Simulation summary

At the PBE level, an isolated sheet of Sc2SeTe2 (remark: doubtful) shows an E_vac − E_CBM of 4.7 eV.
At the HSE06@PBE level, an isolated sheet of WSeTe (-2.4% biaxial strain in its plane) shows an E_vac − E_CBM of 3.1 eV.
At the PBEsol level, a sheet of Sb2SeTe2 (-1% biaxial strain in its plane) (remark: doubtful) shows an E_vac − E_CBM of 4.5 eV.
According to optB88-vdW, an isolated sheet of Ge2PBr (remark: doubtful) has an E_vac − E_CBM of 5.5 eV.
At the PW91 level, an isolated sheet of Bi3SbS6 (remark: doubtful) shows an E_vac − E_CBM of 5.2 eV.
At the LDA level, a sheet of Hf2ZrSnS8 shows an E_vac − E_CBM of 5.8 eV.
According to PBEsol, an isolated sheet of BiSBr (bismuth sulfobromide) (+0.75% biaxial strain in its plane) has an E_vac − E_CBM of 5.1 eV.
At the HSE06 level, a sheet of Bi4S3Te3 (+3% uniaxial strain in its plane, at right angles to a shortest lattice vector) (remark: doubtful) shows an E_vac − E_CBM of 4.3 eV.
According to HSE06@PBE, an isolated sheet of Si3C5 (-1.6% biaxial strain in its plane) (remark: doubtful) has an E_vac − E_CBM of 3.9 eV.
At the r2SCAN level, an isolated sheet of Bi2Te3 (bismuth telluride) (+2% biaxial strain in its plane) shows an E_vac − E_CBM of 4.6 eV.
At the HSE06 level, an isolated sheet of WTe2 (tungsten ditelluride) shows an E_vac − E_CBM of 3.3 eV.
According to HSE06, a sheet of InOCl has an E_vac − E_CBM of 4.5 eV.
At the HSE06@PBE level, an isolated sheet of Al2SeS (remark: doubtful) shows an E_vac − E_CBM of 3.7 eV.
According to SCAN, a sheet of SnGeSe4 (+2.4% biaxial strain in its plane) has an E_vac − E_CBM of 5.7 eV.
At the HSE06 level, an isolated sheet of MoSeTe (remark: doubtful) shows an E_vac − E_CBM of 4.1 eV.
At the HSE06@PBE level, a sheet of Sb2Te3 (-0.5% biaxial strain in its plane) shows an E_vac − E_CBM of 3.8 eV.